Relaxed structures from a DFT study of interstitial H near the interface of HfO2 on GaN(0001)

They can include metastable forms and reference structures, such as a clean host or a free molecule. Learned potentials proposed many of the starting structures, and made any amorphous part.

A periodic cell (Ga75H5Hf36N75O73, charge -1), relaxed in r2SCAN:
264
Lattice="11.4785 0 0 -0.4415 11.47 0 0.3635 -0.1144 23.3649" pbc="T T T"
N 6.722 0.413 0.084
N 8.949 2.593 0.082
N 5.778 3.372 0.084
N 2.567 3.966 0.109
N 4.892 6.369 0.112
N 1.835 7.02 0.124
N 10.25 7.867 0.097
N 0.998 10.245 0.107
N 0.57 1.58 0.184
N 10.978 4.716 0.151
N 6.997 8.628 0.204
N 4.165 9.34 0.209
N 8.009 5.63 0.27
N 9.329 10.92 0.321
N 3.669 0.971 0.358
Ga 4.368 4.561 0.718
Ga 0.557 8.422 0.693
Ga 8.814 9.071 0.712
Ga 8.484 0.838 0.784
Ga 10.734 2.903 0.815
Ga 7.548 3.781 0.778
Ga 1.263 5.257 0.787
Ga 9.835 6.103 0.82
Ga 5.838 10.071 0.835
Ga 2.799 10.588 0.758
Ga 5.393 1.619 0.865
Ga 2.246 2.194 0.889
Ga 6.627 6.853 0.937
Ga 3.555 7.599 0.874
Ga -0.336 11.376 0.979
N 7.573 3.809 2.75
N 4.441 4.568 2.716
N 0.513 8.387 2.698
N 8.88 9.131 2.716
N 8.466 0.757 2.751
N 5.378 1.535 2.799
N 2.269 2.25 2.826
N 10.675 2.995 2.786
N 1.357 5.312 2.753
N 9.775 6.097 2.775
N 6.662 6.85 2.843
N 3.576 7.615 2.806
N 5.824 9.972 2.793
N 2.729 10.663 2.754
N -0.376 11.407 2.877
Ga 6.708 0.268 3.428
Ga 3.61 0.973 3.406
Ga 8.898 2.53 3.408
Ga 5.794 3.329 3.392
Ga 2.694 4.053 3.399
Ga 11.084 4.796 3.402
Ga 8.017 5.582 3.423
Ga 4.884 6.328 3.422
Ga 1.796 7.099 3.391
Ga 10.223 7.891 3.374
Ga 7.129 8.661 3.404
Ga 4.055 9.412 3.398
Ga 0.982 10.133 3.42
Ga 9.307 10.906 3.406
Ga 0.504 1.74 3.456
N 5.8 3.306 5.345
N 10.214 7.884 5.344
N 6.695 0.236 5.372
N 3.603 0.986 5.357
N 0.496 1.755 5.394
N 8.89 2.524 5.371
N 2.702 4.059 5.356
N 11.088 4.813 5.364
N 8.007 5.584 5.372
N 4.907 6.348 5.367
N 1.81 7.107 5.353
N 7.128 8.646 5.36
N 4.044 9.4 5.356
N 0.954 10.154 5.374
N 9.322 10.922 5.359
Ga 8.458 0.732 6.011
Ga 5.37 1.514 5.981
Ga 2.275 2.264 5.983
Ga 10.654 3.036 6.021
Ga 7.563 3.8 6.005
Ga 4.471 4.567 5.993
Ga 1.373 5.327 6.002
Ga 9.775 6.102 5.998
Ga 6.677 6.867 5.999
Ga 3.578 7.622 5.995
Ga 0.493 8.376 6.014
Ga 8.889 9.145 6.017
Ga 5.804 9.915 6.002
Ga 2.722 10.672 5.997
Ga 11.092 11.431 5.992
N 11.531 -0.021 7.942
N 5.381 1.505 7.923
N 2.276 2.265 7.925
N 4.479 4.57 7.93
N 6.678 6.873 7.95
N 2.716 10.677 7.943
N 8.46 0.716 7.96
N 10.659 3.039 7.985
N 7.562 3.795 7.958
N 1.369 5.33 7.962
N 9.767 6.103 7.954
N 3.573 7.62 7.951
N 0.484 8.381 7.971
N 8.888 9.153 7.972
N 5.796 9.907 7.951
Ga 3.618 1.001 8.55
Ga 6.682 0.216 8.588
Ga 0.524 1.75 8.586
Ga 8.881 2.5 8.575
Ga 5.779 3.286 8.587
Ga 2.719 4.052 8.554
Ga 11.077 4.841 8.618
Ga 7.998 5.595 8.581
Ga 4.909 6.351 8.591
Ga 1.816 7.112 8.608
Ga 10.19 7.877 8.638
Ga 7.123 8.654 8.633
Ga 4.034 9.399 8.598
Ga 0.939 10.183 8.561
Ga 9.349 10.924 8.635
N 6.689 0.2 10.528
N 3.645 1.011 10.476
N 8.876 2.474 10.533
N 5.763 3.285 10.527
N 2.725 4.04 10.472
N 7.983 5.585 10.524
N 4.91 6.374 10.527
N 4.012 9.403 10.55
N 0.933 10.205 10.493
N 0.548 1.762 10.555
N 11.059 4.847 10.601
N 1.791 7.107 10.587
N 10.182 7.879 10.593
N 7.121 8.671 10.584
N 9.374 10.93 10.596
Ga 7.537 3.785 11.048
Ga 2.353 2.274 11.1
Ga 10.652 3.028 11.063
Ga 1.404 5.267 11.131
Ga 0.466 8.45 11.101
Ga 2.706 10.717 11.092
Ga 8.435 0.666 11.157
Ga 5.395 1.493 11.211
Ga 6.676 6.881 11.151
Ga 3.568 7.625 11.198
Ga 5.76 9.925 11.248
Ga 11.571 -0.016 11.251
Ga 4.465 4.587 11.274
Ga 9.698 6.115 11.295
Ga 8.877 9.156 11.342
H 3.627 5.413 12.454
O 10.606 2.801 12.916
O 7.637 3.684 12.896
H 8.854 9.248 12.892
O 2.494 11.053 12.867
O 5.442 1.09 12.995
O 2.512 2.456 12.998
O 1.57 5.205 12.993
O 6.426 6.792 12.991
O 0.602 8.666 12.969
O 0.326 0.12 13.117
O 8.332 0.6 13.076
O 9.309 6.261 13.08
O 3.36 7.829 13.091
O 5.64 9.83 13.095
O 5.045 3.835 13.181
Hf 8.84 2.445 13.912
Hf 1.456 7.062 13.877
Hf 0.717 1.973 13.983
Hf 3.3 4.399 14.083
Hf 6.439 4.962 14.137
Hf 3.948 0.802 14.215
Hf 5.158 7.962 14.16
Hf 1.208 10.224 14.316
O 4.696 5.941 14.559
Hf 6.84 11.077 14.573
O 11.383 6.092 14.818
Hf 9.38 6.195 15.025
O 6.784 9.01 14.975
O 1.888 0.821 15.126
O 8.896 4.109 15.074
O 1.512 3.41 15.233
O 3.055 10.436 15.174
O 10.453 1.863 15.368
O 2.412 5.93 15.361
O 7.692 1.697 15.473
O 4.028 2.474 15.502
O 1.38 8.315 15.462
O 5.562 0.307 15.583
O 7.405 6.367 15.628
O 11.288 10.201 15.764
O 6.079 4.098 15.904
O 8.492 10.743 15.876
O 4.288 8.318 16.073
Hf 0.708 4.967 16.327
O 9.674 7.968 16.251
Hf 10.679 0.189 16.671
Hf 6.004 2.194 16.709
Hf 7.787 8.831 16.66
Hf 9.369 3.164 16.923
O 9.95 5.268 16.878
Hf 4.142 10.31 16.877
Hf 2.549 2.244 17.022
Hf 2.999 7.062 16.995
Hf -0.011 8.598 17.111
O 6.185 10.096 17.187
O 4.681 5.875 17.34
O 2.438 4.42 17.381
O 0.846 1.236 17.517
Hf 6.714 5.446 17.461
O 0.729 6.621 17.527
O 7.571 3.406 17.648
O 11.388 3.647 17.634
O 3.556 0.506 17.708
O 2.165 8.915 17.802
O 9.807 1.444 18.049
O 6.907 7.501 17.958
O 4.416 2.816 18.134
O 10.67 10.206 18.18
O 6.148 0.927 18.379
O 8.221 9.588 18.662
Hf 3.844 4.722 18.813
Hf 10.406 5.614 18.867
O 8.425 5.777 18.852
O 4.419 9.884 18.907
O 3.065 6.713 19.093
O 10.383 7.643 19.148
Hf 11.54 2.265 19.183
Hf 6.396 10.565 19.172
O 2.115 2.768 19.325
O 5.876 4.833 19.275
Hf 4.344 1.108 19.614
O 10.075 3.716 19.649
Hf 7.955 7.585 19.722
Hf 2.853 8.917 19.7
Hf 9.664 10.48 19.94
O 11.423 0.566 20.3
O 8.386 0.174 20.44
O 6.464 8.922 20.446
O 2.336 10.709 20.352
O 5.547 2.498 20.713
O 5.729 0.05 20.767
O 1.324 5.129 20.759
O 1.343 7.903 20.83
O 3.886 4.705 20.963
O 9.044 8.772 21.027
O 10.054 5.899 21.093
O 4.003 7.929 21.124
Hf 6.159 4.398 21.181
O 6.904 6.458 21.184
O 11.177 9.868 21.243
O 2.955 1.485 21.315
O 11.673 2.842 21.301
O 7.937 3.421 21.281
Hf 10.838 7.835 21.298
Hf 2.134 3.344 21.421
Hf 2.629 6.438 21.404
Hf 7.105 1.334 21.497
Hf 1.446 -0.054 21.61
Hf 9.994 3.924 21.674
Hf 5.788 8.018 22.045
H 8.273 5.751 22.642
H 3.988 0.962 22.704
H 9.79 10.809 22.674

A periodic cell (Ga75H5Hf36N75O73, charge +1), relaxed in HSE06:
264
Lattice="11.4785 0 0 -0.4415 11.47 0 0.3635 -0.1144 23.3649" pbc="T T T"
N 6.718 0.442 0.067
N 0.584 1.638 0.15
N 8.926 2.622 0.073
N 5.755 3.435 0.068
N 2.557 4.024 0.15
N 4.87 6.422 0.143
N 10.263 7.885 0.085
N 0.993 10.28 0.109
N 10.955 4.744 0.162
N 1.842 7.061 0.214
N 7.007 8.649 0.209
N 4.163 9.368 0.203
N 3.65 1.017 0.316
N 8 5.656 0.268
N 9.331 10.954 0.308
Ga 4.356 4.608 0.75
Ga 0.546 8.461 0.724
Ga 8.832 9.096 0.709
Ga 8.479 0.867 0.79
Ga 5.381 1.662 0.835
Ga 10.709 2.936 0.812
Ga 7.532 3.812 0.783
Ga 1.232 5.29 0.837
Ga 9.821 6.132 0.832
Ga 5.839 10.098 0.841
Ga 2.795 10.627 0.755
Ga 2.243 2.236 0.91
Ga 3.557 7.653 0.939
Ga 6.634 6.875 0.966
Ga -0.335 11.429 0.961
N 8.452 0.781 2.747
N 4.426 4.6 2.733
N 0.495 8.418 2.715
N 8.871 9.157 2.711
N 2.719 10.694 2.744
N 5.361 1.564 2.772
N 2.254 2.278 2.834
N 10.658 3.02 2.782
N 7.555 3.834 2.751
N 1.332 5.34 2.786
N 9.756 6.123 2.782
N 3.564 7.648 2.848
N 5.813 9.996 2.789
N 6.65 6.877 2.859
N -0.389 11.443 2.859
Ga 6.692 0.297 3.417
Ga 3.598 1.001 3.404
Ga 8.882 2.554 3.407
Ga 5.777 3.352 3.392
Ga 2.675 4.082 3.411
Ga 11.058 4.819 3.417
Ga 8.002 5.604 3.436
Ga 4.874 6.356 3.443
Ga 1.775 7.129 3.412
Ga 10.205 7.916 3.383
Ga 7.121 8.69 3.41
Ga 4.044 9.449 3.41
Ga 0.965 10.168 3.415
Ga 9.298 10.931 3.401
Ga 0.484 1.768 3.459
N 5.777 3.323 5.345
N 10.187 7.9 5.348
N 6.677 0.259 5.36
N 3.58 1.004 5.355
N 0.471 1.774 5.396
N 8.87 2.541 5.37
N 2.677 4.078 5.364
N 11.059 4.831 5.377
N 7.983 5.604 5.384
N 4.887 6.367 5.38
N 1.785 7.127 5.372
N 7.11 8.665 5.368
N 4.024 9.424 5.36
N 0.927 10.175 5.367
N 9.301 10.939 5.356
Ga 11.51 -0.022 5.99
Ga 8.439 0.749 6.005
Ga 5.349 1.529 5.969
Ga 2.248 2.282 5.977
Ga 10.63 3.053 6.025
Ga 7.543 3.815 5.997
Ga 4.446 4.584 5.986
Ga 1.345 5.343 6.008
Ga 9.75 6.123 6.006
Ga 6.652 6.886 6.008
Ga 3.558 7.644 5.991
Ga 0.46 8.399 6.01
Ga 8.871 9.164 6.022
Ga 5.785 9.94 5.99
Ga 2.693 10.687 5.987
N 11.501 -0.015 7.943
N 5.352 1.512 7.913
N 2.24 2.274 7.923
N 4.445 4.58 7.925
N 3.553 7.634 7.948
N 5.772 9.929 7.939
N 2.678 10.672 7.931
N 8.436 0.727 7.962
N 10.629 3.05 7.993
N 7.54 3.804 7.955
N 1.336 5.336 7.976
N 9.732 6.117 7.966
N 6.636 6.884 7.973
N 0.437 8.393 7.966
N 8.866 9.162 7.984
Ga 3.58 0.996 8.507
Ga 5.754 3.298 8.542
Ga 2.691 4.054 8.545
Ga 6.66 0.23 8.573
Ga 0.488 1.752 8.58
Ga 8.856 2.508 8.572
Ga 11.037 4.851 8.621
Ga 7.966 5.602 8.573
Ga 4.862 6.352 8.586
Ga 1.782 7.137 8.572
Ga 7.093 8.679 8.613
Ga 4.015 9.415 8.576
Ga 0.9 10.183 8.56
Ga 9.323 10.935 8.639
Ga 10.159 7.88 8.661
N 3.599 0.982 10.423
N 6.661 0.219 10.53
N 8.846 2.482 10.546
N 5.735 3.294 10.484
N 2.711 4.034 10.486
N 7.922 5.587 10.525
N 1.764 7.141 10.523
N 4.009 9.413 10.534
N 0.89 10.186 10.5
N 0.506 1.751 10.552
N 11.003 4.856 10.62
N 4.83 6.341 10.568
N 10.14 7.859 10.648
N 7.079 8.696 10.563
N 9.341 10.937 10.613
Ga 7.499 3.777 11.025
Ga 5.337 1.497 11.095
Ga 2.319 2.247 11.073
Ga 10.631 3.025 11.062
Ga 1.368 5.302 11.064
Ga 6.618 6.91 11.081
Ga 3.522 7.653 11.144
Ga 0.442 8.43 11.13
Ga 2.666 10.7 11.053
Ga 8.407 0.678 11.165
Ga 4.434 4.55 11.19
Ga 5.742 9.951 11.247
Ga 11.548 -0.033 11.269
Ga 9.616 6.1 11.335
Ga 8.835 9.165 11.336
O 1.779 5.329 12.816
O 5.272 1.554 12.921
O 2.46 2.122 12.923
O 10.594 2.764 12.925
O 7.515 3.655 12.895
O 6.437 6.954 12.925
H 8.796 9.249 12.898
O 2.579 10.893 12.865
O 0.676 8.56 13.006
O 8.288 0.632 13.102
H 5.059 3.23 13.082
O 4.845 4.204 13.14
O 3.451 7.801 13.052
O 5.661 9.997 13.124
O 0.351 0.005 13.152
O 9.022 6.104 13.152
Hf 1.654 6.961 13.827
Hf 0.751 1.91 13.917
Hf 8.828 2.468 13.91
Hf 6.837 5.271 14.049
Hf 3.916 0.772 14.101
Hf 5.169 8.115 14.154
Hf 1.255 10.122 14.344
Hf 6.973 11.034 14.647
O 0.011 5.966 14.694
O 5.058 6.158 14.695
O 8.822 4.149 15.038
O 6.869 8.971 14.952
Hf 9.558 6.222 15.071
O 1.972 0.78 15.152
O 1.454 3.248 15.234
O 3.129 10.402 15.166
O 10.417 1.85 15.382
Hf 4.056 4.538 15.38
O 2.535 5.941 15.406
O 5.646 0.306 15.496
O 4.158 2.402 15.546
O 1.448 8.25 15.529
O 7.783 1.687 15.554
O 6.071 4.101 15.717
O 7.564 6.397 15.704
O -0.098 10.196 15.825
O 8.58 10.657 15.905
O 4.312 8.35 16.128
Hf 0.779 4.85 16.232
O 9.744 7.94 16.259
Hf 10.687 0.162 16.674
Hf 6.076 2.11 16.72
Hf 7.803 8.695 16.685
O 10.037 5.209 16.795
Hf 4.263 10.355 16.838
Hf 2.526 2.019 16.917
Hf 9.386 3.124 16.892
Hf 2.912 7.19 17.024
O 2.627 4.157 17.097
O 4.583 5.61 17.142
O 6.3 10.078 17.136
Hf 0.038 8.585 17.187
Hf 6.71 5.421 17.482
O 0.804 6.489 17.47
O 0.862 1.194 17.607
O 7.535 3.433 17.584
O 11.418 3.632 17.613
O 3.555 0.396 17.722
O 2.043 8.873 17.936
O 9.821 1.47 18.035
O 6.801 7.442 18
O 4.397 2.693 18.18
O 10.644 10.207 18.176
O 6.153 0.814 18.296
O 8.479 5.828 18.713
O 8.251 9.446 18.671
Hf 3.728 4.586 18.846
Hf 10.473 5.619 18.788
O 4.474 9.795 18.841
O 3.124 6.619 18.995
O 10.658 7.633 19.09
Hf 11.543 2.314 19.208
O 5.785 4.827 19.239
Hf 6.447 10.463 19.164
O 2.006 3.194 19.39
Hf 4.386 1.011 19.631
O 10.073 3.763 19.61
Hf 7.926 7.513 19.789
Hf 2.911 8.89 19.762
Hf 9.712 10.43 19.938
O 11.458 0.557 20.292
O 8.419 0.109 20.393
O 2.489 10.695 20.43
O 6.501 8.876 20.483
O 5.805 -0.012 20.722
O 5.584 2.418 20.705
O 1.475 7.898 20.907
O 3.873 4.66 20.99
O 9.992 5.939 20.994
O 9.128 8.68 20.967
O 2.881 1.541 21.145
O 1.281 5.237 21.056
O 4.072 7.864 21.092
O 7.927 3.392 21.246
Hf 6.119 4.335 21.174
O 6.88 6.392 21.202
O 11.244 9.829 21.191
O 11.583 2.855 21.294
Hf 10.938 7.78 21.28
Hf 7.167 1.288 21.469
Hf 2.038 3.385 21.514
Hf 1.481 -0.068 21.586
Hf 2.714 6.426 21.579
Hf 9.954 3.97 21.656
Hf 5.795 8.008 22.11
H 8.233 5.783 22.648
H 3.969 1.013 22.668
H 9.781 10.86 22.663

A periodic cell (Ga75H5Hf36N75O73, charge +1), relaxed in HSE06:
264
Lattice="11.4785 0 0 -0.4415 11.47 0 0.3635 -0.1144 23.3649" pbc="T T T"
N 8.921 2.602 0.043
N 6.728 0.432 0.083
N 0.584 1.621 0.132
N 5.774 3.421 0.055
N 2.56 4.013 0.122
N 10.953 4.732 0.13
N 4.869 6.416 0.146
N 10.267 7.877 0.097
N 0.996 10.271 0.124
N 1.844 7.047 0.206
N 7.012 8.644 0.22
N 4.164 9.358 0.214
N 3.655 1.007 0.316
N 8.002 5.654 0.272
N 9.335 10.942 0.32
Ga 4.368 4.595 0.735
Ga 0.554 8.45 0.733
Ga 8.835 9.086 0.723
Ga 8.487 0.855 0.802
Ga 5.389 1.653 0.836
Ga 10.704 2.924 0.784
Ga 7.548 3.805 0.771
Ga 1.235 5.276 0.822
Ga 9.824 6.118 0.829
Ga 2.796 10.619 0.763
Ga 2.243 2.229 0.895
Ga 3.552 7.636 0.947
Ga 5.846 10.094 0.853
Ga 6.638 6.867 0.968
Ga -0.333 11.416 0.969
N 7.564 3.823 2.744
N 4.432 4.588 2.724
N 0.505 8.406 2.723
N 8.878 9.146 2.721
N 8.46 0.772 2.755
N 5.367 1.555 2.773
N 2.259 2.269 2.822
N 10.663 3.01 2.765
N 1.339 5.327 2.775
N 9.765 6.109 2.781
N 5.819 9.986 2.798
N 2.727 10.685 2.751
N 6.655 6.865 2.862
N 3.568 7.636 2.855
N -0.381 11.434 2.865
Ga 6.697 0.29 3.422
Ga 3.603 0.995 3.406
Ga 8.89 2.547 3.407
Ga 5.786 3.343 3.389
Ga 2.683 4.07 3.408
Ga 11.067 4.805 3.415
Ga 8.009 5.592 3.435
Ga 4.88 6.342 3.445
Ga 1.78 7.114 3.419
Ga 10.214 7.903 3.386
Ga 7.127 8.678 3.417
Ga 4.049 9.438 3.417
Ga 0.973 10.158 3.421
Ga 9.306 10.921 3.407
Ga 0.492 1.762 3.456
N 5.785 3.315 5.342
N 6.683 0.25 5.364
N 3.589 0.998 5.358
N 0.483 1.767 5.396
N 8.877 2.534 5.37
N 2.687 4.068 5.364
N 11.072 4.82 5.378
N 7.991 5.593 5.385
N 4.895 6.354 5.384
N 1.794 7.112 5.381
N 10.199 7.889 5.352
N 7.118 8.653 5.373
N 4.032 9.411 5.366
N 0.939 10.164 5.373
N 9.312 10.929 5.36
Ga 11.521 -0.03 5.991
Ga 8.447 0.74 6.004
Ga 5.358 1.524 5.978
Ga 2.26 2.275 5.987
Ga 10.638 3.042 6.024
Ga 7.547 3.806 6.004
Ga 4.456 4.571 5.995
Ga 1.358 5.328 6.02
Ga 9.758 6.111 6.005
Ga 6.66 6.874 6.014
Ga 3.568 7.632 6.001
Ga 0.472 8.388 6.017
Ga 8.881 9.154 6.023
Ga 5.793 9.931 5.995
Ga 2.706 10.679 5.992
N 11.516 -0.023 7.944
N 5.365 1.508 7.921
N 2.259 2.269 7.936
N 4.457 4.566 7.933
N 5.782 9.919 7.941
N 2.695 10.666 7.936
N 8.448 0.715 7.956
N 10.636 3.038 7.992
N 7.54 3.794 7.962
N 1.353 5.321 7.998
N 9.741 6.107 7.965
N 6.645 6.872 7.978
N 3.564 7.622 7.962
N 0.453 8.383 7.978
N 8.88 9.152 7.984
Ga 3.6 0.986 8.523
Ga 6.672 0.222 8.576
Ga 0.503 1.745 8.579
Ga 8.856 2.497 8.568
Ga 5.756 3.289 8.581
Ga 2.719 4.042 8.579
Ga 11.039 4.838 8.612
Ga 7.975 5.591 8.578
Ga 4.873 6.333 8.606
Ga 1.797 7.129 8.582
Ga 7.105 8.67 8.611
Ga 4.028 9.407 8.587
Ga 0.92 10.18 8.562
Ga 9.335 10.927 8.636
Ga 10.17 7.87 8.662
N 3.626 0.974 10.439
N 6.682 0.208 10.522
N 0.523 1.749 10.548
N 8.844 2.47 10.534
N 5.735 3.284 10.527
N 2.74 4.033 10.535
N 7.936 5.577 10.531
N 4.022 9.404 10.547
N 0.918 10.186 10.501
N 11.006 4.843 10.613
N 4.843 6.319 10.574
N 1.777 7.126 10.557
N 10.159 7.85 10.649
N 7.098 8.687 10.558
N 9.359 10.928 10.609
Ga 10.625 3.008 11.039
Ga 7.503 3.767 11.036
Ga 1.366 5.287 10.996
Ga 5.366 1.486 11.142
Ga 2.341 2.23 11.082
Ga 6.625 6.904 11.067
Ga 3.556 7.637 11.148
Ga 0.452 8.437 11.12
Ga 2.692 10.698 11.085
Ga 8.42 0.666 11.168
Ga 5.764 9.947 11.246
Ga 11.564 -0.035 11.253
Ga 4.47 4.536 11.347
Ga 9.625 6.095 11.344
Ga 8.849 9.157 11.336
O 1.695 5.346 12.819
O 5.376 1.313 12.948
O 2.486 2.069 12.929
O 10.547 2.74 12.886
O 7.509 3.654 12.906
O 6.44 6.964 12.912
H 8.824 9.233 12.896
O 2.606 10.881 12.903
O 0.686 8.635 13.001
O 0.376 0.019 13.133
O 8.315 0.611 13.105
O 3.464 7.763 13.058
O 5.715 9.956 13.119
O 4.784 4.459 13.226
O 9.055 6.103 13.16
H 1.48 4.577 13.448
Hf 0.698 1.939 13.928
Hf 8.809 2.462 13.903
Hf 1.649 7.099 13.887
Hf 6.787 5.282 14.014
Hf 3.913 0.876 14.1
Hf 5.205 8.125 14.152
Hf 1.237 10.199 14.324
O 1.302 3.711 14.631
Hf 6.966 11.035 14.646
O 0.036 6.116 14.716
O 5.175 6.268 14.867
O 8.921 4.129 15.049
O 6.892 8.969 14.971
Hf 9.569 6.184 15.085
Hf 4.085 4.536 15.23
O 1.863 1.02 15.28
O 10.439 1.8 15.341
O 3.017 10.605 15.273
O 2.593 5.99 15.372
O 5.669 0.313 15.536
O 1.506 8.319 15.502
O 7.805 1.699 15.568
O 4.15 2.399 15.599
O 6.074 4.102 15.712
O 7.616 6.369 15.721
O -0.099 10.193 15.814
O 8.585 10.653 15.916
O 4.279 8.446 16.095
Hf 0.817 4.845 16.204
O 9.763 7.91 16.319
Hf 10.704 0.155 16.669
Hf 6.101 2.134 16.726
Hf 7.822 8.704 16.697
O 10.154 5.161 16.835
Hf 9.429 3.119 16.882
Hf 4.268 10.382 16.854
O 2.624 4.076 16.952
Hf 2.957 7.198 17.014
Hf 2.552 1.952 17.082
O 4.552 5.602 17.144
Hf 0.064 8.605 17.193
O 6.306 10.084 17.152
O 11.568 3.349 17.322
Hf 6.683 5.446 17.433
O 0.843 6.516 17.425
O 7.565 3.484 17.572
O 0.916 1.009 17.732
O 3.586 0.393 17.84
O 2.071 8.889 17.933
O 9.83 1.451 18.032
O 6.75 7.463 17.986
O 4.426 2.698 18.218
O 10.618 10.187 18.169
O 6.193 0.843 18.323
O 8.498 5.926 18.688
O 8.237 9.446 18.689
Hf 3.732 4.584 18.791
Hf 10.463 5.756 18.783
O 4.488 9.823 18.867
O 3.12 6.621 18.99
Hf 11.561 2.272 19.144
O 10.78 7.716 19.112
O 5.791 4.843 19.223
Hf 6.459 10.493 19.169
O 2.021 3.159 19.294
O 10.188 3.83 19.455
Hf 4.44 1.018 19.689
Hf 7.849 7.55 19.794
Hf 2.922 8.899 19.765
Hf 9.719 10.426 19.941
O 11.458 0.554 20.301
O 8.449 0.119 20.409
O 6.478 8.913 20.516
O 2.504 10.675 20.499
O 5.638 2.426 20.722
O 5.848 0.002 20.766
O 3.877 4.64 20.948
O 1.489 7.905 20.93
O 9.128 8.655 20.948
O 1.304 5.223 21.012
O 10.037 5.947 20.968
O 2.902 1.553 21.13
Hf 6.141 4.351 21.139
O 4.083 7.849 21.081
O 11.603 2.854 21.232
O 7.983 3.438 21.198
O 6.867 6.404 21.209
O 11.228 9.844 21.233
Hf 10.952 7.804 21.301
Hf 7.218 1.307 21.498
Hf 2.066 3.389 21.471
Hf 1.477 -0.06 21.602
Hf 10.002 3.984 21.577
Hf 2.724 6.422 21.563
Hf 5.779 8.022 22.137
H 8.241 5.771 22.649
H 3.984 0.995 22.667
H 9.786 10.846 22.675
